Computed values

sapphire (aluminium oxide), Ga on the Al site by hybrid DFT (HSE06) (remark: some electrons of Ga_Al(-2) may be the host's own; shallow levels aren't counted) → minimum stable charge -2 e